Computed values

* clean Ge(001)-(2×1), reaction Si2H6(g) → Si2H5* + H* (dissociative adsorption) at the two atoms of one dimer (bare Ge and bare Ge), 2.56 nm² cell: rev-vdW-DF2//r2SCAN+rVV10 (remark: r2SCAN+rVV10 missed its lab check on barriers) activation barrier relative to the adsorbed state 0.57 eV, relative energy of the transition state (zero = separated reactants) 0.14 eV, reverse barrier height E_b,rev 1.55 eV, max(E_j − E_i) over all states i and later states j of the reaction path 0.57 eV
* β-Si3N4(0001) with 6.0 OH and 6.0 NH per nm², carrying the product of O-H* + Ru(tmm)(CO)3 → O-Ru(CO)3(tmm·H)*, reaction Ru(CO)3(tmm·H)* + H2 → RuH(CO)3(tmm·H)* + H* (with that H on an atom that held the fragment), 1.50 nm² cell: rev-vdW-DF2//r2SCAN+rVV10 (remark: not checked against measurements; the slab has a lower form) activation energy from the adsorbed state 0.93 eV, ΔE_TS (vs. separated reactants) 0.85 eV, ΔE_rxn (separated reactants → adsorbed products) 0.20 eV
* Si(100)-2×1 with the dangling bond of every dimer atom saturated by one Cl, etch step (*Si)2(*SiCl)SiCl + NH3(g) → (*Si)2(*SiCl)Si(NH2) + HCl(g) (NH3 replacing Cl), 1.18 nm² cell: RPBE//r2SCAN+rVV10 (remark: r2SCAN+rVV10 missed its lab check on barriers; a higher saddle may lie on the way; the saddle covers only a later part of the step) activation energy relative to the start of the reaction path 0.33 eV, transition state energy E_TS referenced to the free reactants 0.97 eV, ΔE_overall (maximum of later-state minus earlier-state energy, incl. desorption) 0.97 eV
* silanol-terminated SiO2(101) in the α-cristobalite structure, α_OH = 4.9 OH/nm² (single silanols only), reaction O-H* + SiMe3(OMe) → O-SiMe3* + MeOH (first ligand exchange), 1.63 nm² cell: ωB97M-V//r2SCAN+rVV10 (remark: r2SCAN+rVV10 missed its lab check on barriers) activation barrier relative to the adsorbed state 1.28 eV, relative energy of the transition state (zero = separated reactants) 0.45 eV, backward barrier from the adsorbed products 1.72 eV
* AlN(10-10) with Al-NH2 and N-H surface groups, one on each top Al and N atom, reaction N-AlMe2* + NH3 + NH3 → N-AlMe(NH2)* + CH4 + NH3 (co-reactant's ligand exchange; following N-H* + AlMe3 → N-AlMe2* + CH4; the grafted Al is bonded to one N and one NH2 of the surface), 0.93 nm² cell: RPBE//r2SCAN+rVV10 (remark: r2SCAN+rVV10 missed its lab check on barriers; a higher saddle may lie on the way) activation barrier relative to the adsorbed state 1.49 eV, relative energy of the transition state (zero = separated reactants) 1.49 eV, backward barrier from the adsorbed products 2.44 eV
* otherwise H-covered Si(001)-2×1, reaction GeH4(g) → GeH3* + H* (dissociative adsorption) at the two atoms of one dimer (bare Ge and bare Ge), 2.36 nm² cell: HSE06-D3(BJ)//r2SCAN+rVV10 (remark: r2SCAN+rVV10 missed its lab check on barriers) activation barrier relative to the adsorbed state 0.59 eV, relative energy of the transition state (zero = separated reactants) 0.16 eV, reverse barrier height E_b,rev 2.21 eV, max(E_j − E_i) over all states i and later states j of the reaction path 0.59 eV
* bare TiN(100), reaction aniline → C6H6N* + H* (by C-H scission, with the H going to the surface's N), 1.16 nm² cell: optB88-vdW//r2SCAN+rVV10 (remark: r2SCAN+rVV10 missed its lab check on barriers) activation energy from the adsorbed state 1.57 eV, ΔE_TS (vs. separated reactants) 0.26 eV
* amorphous WO3 with an OH density of 4.1 nm⁻², as a model of native W oxide, reaction MoCl5 → MoCl4* + Cl*, 1.46 nm² cell: optB88-vdW//r2SCAN+rVV10 (remark: r2SCAN+rVV10 missed its lab check on barriers; one patch of a glass that a learned potential made; the saddle may be that of another motion) activation energy from the adsorbed state 0.63 eV, ΔE_TS (vs. separated reactants) -0.82 eV